| compound | system | functional | remark | result |
|---|---|---|---|---|
| the reaction CH3C(CH3)N* → CH3C(CH2)N* + H* on Al-terminated θ-CuAl2(001) | - | rev-vdW-DF2 | this method missed its lab check | activation barrier from the adsorbed reactant 0.97 eV |
| the reaction SiBr3Cl* → SiBr2Cl* + Br* on Si-terminated C49-TiSi2(021) (axes a < c < b) | - | RPBE//rev-vdW-DF2 | DFT didn't follow the whole path; the reactant is unbound in this method, so this means little | activation barrier from the adsorbed reactant 0.88 eV |
| the reaction Ir(C2H4)2(acac)* → Ir(C2H4)2* + acac* on Ir(111) | acac: acetylacetonate | rev-vdW-DF2 | this method missed its lab check; it probably has a faster way to split; DFT didn't follow the whole path | activation barrier from the adsorbed reactant 0.44 eV; energy of the transition state relative to the gas-phase reactant -2.04 eV |
| Ta(NH)Br(ads) → Ta(NH)(ads) + Br(ads) on ε-TaN(10-11) (N termination) | - | RPBE//rev-vdW-DF2 | - | activation barrier from the adsorbed reactant 0.73 eV |
| reaction Ru(C2H5)Cp(CO)2* → Ru(cyclo[CCHCHCHCH])(C2H5)(CO)2* + H* on Ru(0001) precovered with 1.9 (Cp) per nm² | 1.59 nm² of surface per periodic cell | r²SCAN+rVV10//rev-vdW-DF2 | the same calculation in rev-vdW-DF2 missed its lab check on clean surfaces' barriers | activation barrier from the adsorbed reactant 0.22 eV; energy of the transition state relative to the gas-phase reactant -3.09 eV; energy of the transition state less that on the clean surface, both relative to the gas 0.08 eV |
| elementary step CH3NCH* + * → CH2NCH* + H* on CoSi2(111) with Si termination | - | rev-vdW-DF2 | this method missed its lab check | activation barrier from the adsorbed reactant 1.34 eV |
| SiClF* → SiF* + Cl* on the Si-terminated tetragonal WSi2(112) surface | - | optB88-vdW//rev-vdW-DF2 | the same calculation in rev-vdW-DF2 missed its lab check | activation barrier from the adsorbed reactant 0.34 eV |
| breakdown of CCHCHCC already adsorbed on molybdenum (111) into CHCC* and CHC* | - | optB88-vdW//rev-vdW-DF2 | the same calculation in rev-vdW-DF2 missed its lab check; a much lower path may exist | activation barrier from the adsorbed reactant 1.29 eV |
| decomposition of adsorbed Ti(NH2)Cl3 to adsorbed TiCl3 and adsorbed NH2 on N/Ti-terminated TiN(100) | - | rev-vdW-DF2 | this method missed its lab check | activation barrier from the adsorbed reactant 1.78 eV |
| O2* dissociation to 2 O* on Rh(111) pre-covered with 9.9 O atoms/nm² | 1.01 nm² of surface per periodic cell | r²SCAN+rVV10//rev-vdW-DF2 | the same calculation in rev-vdW-DF2 missed its lab check on clean surfaces' barriers; the layer rearranges into a higher form than its reference, and a lower one may exist; the search may have missed a lower arrangement of the layer; the slab's lower magnetic state isn't used | activation barrier from the adsorbed reactant 0.62 eV; reverse activation barrier from the separately adsorbed products 2.29 eV; energy of the transition state less that on the clean surface, both relative to the gas 1.89 eV |
| the reaction CH3CHC* → CH2CHC* + H* on Si-terminated PtSi(011) (axes b < a < c) | - | rev-vdW-DF2 | this method missed its lab check; the surface itself rearranges | activation barrier from the adsorbed reactant 0.88 eV |
| CH3C(ads) → CH2C(ads) + H(ads) on Si-terminated RhSi(011) (MnP type, axes b < a < c) | - | r²SCAN+rVV10//rev-vdW-DF2 | the same calculation in rev-vdW-DF2 missed its lab check | activation barrier from the adsorbed reactant 0.55 eV |